Simulation summary

Task: estimate the MS1 result for a (100) film of KNa2VSe4 (about 11 Å thick (on the ordered crystal's own axes), with Te for the outermost Se).
Answer: calculated smallest direct gap 1.002 eV

Q: What does SCAN give for the (001) surface of Pb4Se3Te in P21/m (10.1 Å film)?
A: The ionization potential is 4.97 eV.

Task: estimate the GGA-PBEsol result for substitutional Cd on the Al site (5-fold site) in Al3Zn4AuLa2 in P-4m2, #115 (1 in every 12 substituted).
Answer: density of states within about 0.4 eV of the Fermi level 0.505 states/eV per atom

Q: What does GGA-PBEsol give for FeMnS3(010) surface in P21/m, #11 (9.7 Å thick film) (remark: doubtful)?
A: The net magnetic moment is 0.33 μB per atom.

Q: What does GGA-PBEsol give for substitutional Ag on the Mo site (site 2 of 2) in molybdenum mononitride in P63/mmc, #194 (1 in every 16 substituted)?
A: The density of states within about 0.4 eV of the Fermi level is 0.428 states/eV per atom.

Q: What does GGA-PBEsol give for Mn substituting for Pt in Pt3In7 in Im-3m (1 in 12)?
A: The density of states within about 0.4 eV of the Fermi level is 0.311 states/eV per atom, the spin polarisation near the Fermi level is -19.17 % and the largest spin moment on one atom is 3.065 μB.

Task: estimate the DFT-LDA result for Na substituting for Ca in BaCaTe4 in P4/nbm (1 in 8) (remark: doubtful: it includes the strain energy of another functional's geometry).
Answer: substitution energy 1.79 eV

Q: What does HISS give for a (110)-oriented slab of InCu2Hf (~9 Å thick)?
A: The calculated band gap is 0.00 eV.

Task: estimate the GW (G0W0 from r2SCAN) result for a neutral O vacancy in B1 zinc oxide (32-atom supercell).
Answer: calculated widest gap near the Fermi level 2.435 eV and calculated gap between filled and empty levels 2.435 eV
Measurements on undoped ZnO (hexagonal) find a band gap of 3.2 eV (300 K, direct).

Q: What does DFT-LDA give for a freestanding sheet of hafnium pentatelluride in Cm, #8 (3 ML) (remark: doubtful)?
A: The ionization potential is 4.90 eV.

Task: estimate the GGA-PBEsol result for Zr3Ir in C2.
Answer: density of states within about 0.4 eV of the Fermi level 1.125 states/eV per atom

Task: estimate the HSE result for Mn6Ca3S2I16 in C2/m, #12 (small pair separation).
Answer: calculated widest gap near the Fermi level 1.507 eV, calculated gap between filled and empty levels 1.113 eV, net spin moment of the cell 28 μB and largest spin moment on one atom 4.548 μB

Q: What does GGA-PBEsol give for InMo4CrV6 in Imm2, #44?
A: The volume is 14.1 Å³ per atom.

Task: estimate the GGA-PBEsol result for Ag3Co4Ir(11-20) surface in P3m1, #156 (5.3 Å thick film).
Answer: net magnetic moment 0.91 μB per atom

Task: estimate the HISS+SOC result for AlCuCoTa(110) surface in F-43m, #216 (4.2 Å thick film).
Answer: calculated band gap 0.20 eV

Q: What does HSE03 give for substitutional Si on the P site in a sheet of RhPCl2 (1 in every 9 substituted) (remark: doubtful: the cell's symmetry or starting geometry may have kept it from a lower structure)?
A: The electron affinity is 6.67 eV.